Simulation summary

rev-vdW-DF2 gives HgPb2O2Cl2 [#12] (ε_biax = -1.2% in the (010) plane) a mean atomic volume of 21.7 Å³ per atom.
SevenNet-l3i5 (machine-learned potential) predicts that Hf2Ge [I4/mcm] (-1.6% biaxial strain in the (110) plane) has a mean atomic volume of 19.1 Å³ per atom.
DFT-r2SCAN gives Hf5TaVC3 [P3m1] a mean atomic volume of 16.1 Å³ per atom.
MACE-MPA-0 (machine-learned potential) gives Fe3Pd2Co3 [#156] a mean atomic volume of 12.7 Å³ per atom.
DFT-r2SCAN predicts that TaHf5 [#189] has a mean atomic volume of 21.6 Å³ per atom.
DFT-r2SCAN predicts that V2TaSi6 [#21] (at 5 gigapascals) has a mean atomic volume of 12.9 Å³ per atom.
DFT-PBEsol gives CdCaO2 [#129] a mean atomic volume of 13.2 Å³ per atom.
DFT-PBEsol gives RbMgCrCl6 [P312] a mean atomic volume of 27.6 Å³ per atom.
DFT-PBEsol gives InB2 [#191] a mean atomic volume of 11.5 Å³ per atom.
MACE-MPA-0 (machine-learned potential) predicts that BaSrGeS4 [P21/m] (-2.4% uniaxial strain along [100]) has a mean atomic volume of 27.2 Å³ per atom.
r2SCAN-L gives CrCo [Pm-3m] (remark: doubtful) a mean atomic volume of 11.4 Å³ per atom.
DFT-PBEsol gives Co7Nb2 [#12] (ε_biax = +0.8% in the (100) plane) a mean atomic volume of 11.7 Å³ per atom.
PET-OMat-S (machine-learned potential) predicts that Cr8Al [I4/mmm] (+1% uniaxial strain along [001]) has a mean atomic volume of 11.9 Å³ per atom.
MACE-MPA-0 (machine-learned potential) gives Cd3Be3Se2Te4 [Cm] a mean atomic volume of 27.1 Å³ per atom.
GFN1-xTB (tight binding) gives Al4NP2As [#156] a mean atomic volume of 19.3 Å³ per atom.
r2SCAN+rVV10 gives Mn3MoTe8 [#166] (remark: doubtful) a mean atomic volume of 27.4 Å³ per atom.